crystal	symmetry	system	method	result	experimental value
Ba2CaB2O6	C2/m, #12	-	r²SCAN+U ΔSCF estimate (by force constants at a structure that a learned potential relaxed and DFT didn't)	predicted Stokes shift ΔS for Eu²⁺ 0.33 eV; estimated Eu(II) PL linewidth at room temperature 233 meV	-
Si: silicon with 2 Si added, in charge state +2, structure 15f3ba	-	-	r²SCAN	total energy change from the initial state -0.88 eV	-
DyVO4	I41/amd	-	PBEsol	calculated density 5.86 g/cm³	-
SnZnLi2S4	Pc, #7	-	r²SCAN	calculated density 3.16 g/cm³; energy above the convex hull of competing phases -18 meV atom⁻¹; E_coh per atom 3.52 eV atom⁻¹	SnZnLi2S4 (phase not stated): density = 3.173 g/cm³ (calculated from X-ray cell)
ThLa3ON3	Pm-3m, #221	-	r²SCAN	formation energy from the elements -2.01 eV atom⁻¹	-
CuLaI4	I41/a, #88	-	r²SCAN	calculated density 5.52 g/cm³; energy above the convex hull of competing phases 61 meV atom⁻¹; E_coh per atom 3.33 eV atom⁻¹	-
chalcopyrite BeCN2	-	-	HSE06	calculated electronic band gap 5.18 eV	-
LaCoGe	P4/nmm	-	r²SCAN+rVV10	net magnetization 0.00 μB/atom	-
H3CO–Si(NH)–Si–CH3 dimers at +1% strain	-	-	PBE	strain and crowding energy E_strain+crowding 1.08 eV per dimer; ionization energy 3.33 eV	-
AgBiCl6	C2	(11-2) surface	vdW-DF3-opt2	γ_surf 0.13 J m⁻²	-
(010) CsSiN2H surface	Cmce, #64	-	r²SCAN+rVV10	γ_surf 0.18 J m⁻²	-
(11-21) hexagonal RuScSi surface	-	-	PET-MAD (on structures that it relaxed, not DFT)	Ea(N2(g) dissociative adsorption, MLIP//MLIP) 0.00 eV; dissociation barrier of adsorbed N2 (MLIP, on MLIP-relaxed structures) 0.98 eV	-
MoTaTiB6	R3m, #160	-	r²SCAN	calculated density 8.19 g/cm³; energy above the convex hull of competing phases 67 meV atom⁻¹; E_coh per atom 6.84 eV atom⁻¹; N(EF) 0.38 per eV per atom	-
ZnTe, doped with 10^15 cm⁻³ Li, grown at 930 °C with anion share 1	-	-	HSE (33% exact exchange) defect energies in mass action	decimal logarithm of the hole number density per cubic centimetre 18.01; log10 of the compensating charge density in cm⁻³ 14.02	-
BaNiSi	Pnma	(101) surface, no spin	r²SCAN	γ_surf 0.68 J m⁻²	-
BiBaO2Cl	Cmcm, #63	-	r²SCAN	formation energy from the elements -2.24 eV atom⁻¹	-